When GaAlTeSe (#156) is calculated with PBE+D3(BJ), the hole conductivity effective mass (directional harmonic mean) is 0.225 m_e, the G_VRH is 17.52 GPa, the Young's modulus (Voigt–Reuss–Hill average) is 43.69 GPa, the max. Γ phonon freq. (computed cell) is 403.9 cm^-1 and the mixing enthalpy with respect to P-6m2 Ga2TeSe and P-6m2 Al2TeSe is -8.642 meV/atom.

We ran PBEsol on Sc3InO6 (#146) and found that its hole conductivity effective mass (directional harmonic mean) is 2.173 m_e.

When Ga5AlSb2As4 (P1) is calculated with r2SCAN, the hole conductivity effective mass (directional harmonic mean) is 0.117 m_e and the mixing enthalpy with respect to C222 Ga5AlSb6 and C222 Ga5AlAs6 is 21.33 meV/atom.

We ran PBE on TiHgN2 (#156) (remark: doubtful) and found that its hole conductivity effective mass (directional harmonic mean) is 1.939 m_e.

We ran PBE on AlGaYN3 (#9) and found that its hole conductivity effective mass (directional harmonic mean) is 1.284 m_e, its G_VRH is 66.30 GPa and its Young's modulus (Voigt–Reuss–Hill average) is 174.0 GPa.

When a 2D sheet of InSbSe3 (#160) (2-layer) is calculated with r2SCAN+D4, the hole conductivity effective mass (directional harmonic mean) is 0.485 m_e.

We ran PBE on Zr2La2O7 (#227) (remark: doubtful) and found that its hole conductivity effective mass (directional harmonic mean) is 0.811 m_e.

We ran PBE+D3 on Sb2S3 (#62) and found that its hole conductivity effective mass (directional harmonic mean) is 0.902 m_e.

When InScO3 (#33) is calculated with r2SCAN (remark: doubtful), the hole conductivity effective mass (directional harmonic mean) is 2.271 m_e.

We ran PBE on GeSi2O6 (#21) (remark: doubtful) and found that its hole conductivity effective mass (directional harmonic mean) is 2.663 m_e.

We ran revTPSS on Bi4SeS4Te (#8) and found that its hole conductivity effective mass (directional harmonic mean) is 0.240 m_e.

We ran r2SCAN on AlGa2In2P4As (#8) and found that its hole conductivity effective mass (directional harmonic mean) is 0.242 m_e and its mixing enthalpy with respect to Cm Ga4AlP4As and Cm In4AlP4As is 15.70 meV/atom.